DFT results

Task: estimate the rigid-ion Morse (force field) result for SnO2 (stannic oxide) (I4/m, tetragonal) (-1.6% [001] uniaxial strain).
Answer: energy relative to the unstrained cell 3.549 meV/atom and uniaxial stress, positive in tension -4.753 GPa

Q: What does DFT-LDA give for TaLi2SbO6 (C2/m, monoclinic)?
A: The mean electron effective mass is 0.61 m_e.

Q: What does SCAN give for a sheet of WMoO6 (remark: doubtful)?
A: The ionization energy is 9.12 eV.

Task: estimate the DFT (PBEsol) result for Ti2CN (R-3m, rhombohedral) (-0.8% [0001] uniaxial strain).
Answer: density of states within about 0.2 eV of the Fermi level 0.329 states/eV per atom, energy relative to the unstrained cell 0.903 meV/atom and uniaxial stress, positive in tension -3.634 GPa

Task: estimate the DFT (PBE) result for Ga4P3As (Amm2, orthorhombic).
Answer: volume 22.0 Å³/atom

Q: What does PBE+U give for rhodochrosite (manganese(II) carbonate) (biaxially strained by -3% in the (0001) plane)?
A: The computed band gap is 3.81 eV.

Task: estimate the PET-OMat-S (machine-learned potential) result for InGd3N (Pm-3m, cubic).
Answer: formation energy -0.99 eV/atom

Q: What does DFT-LDA give for W3MoS2Te6 (Pm) (remark: doubtful: it includes the strain energy of another functional's geometry)?
A: The formation energy is -0.35 eV/atom.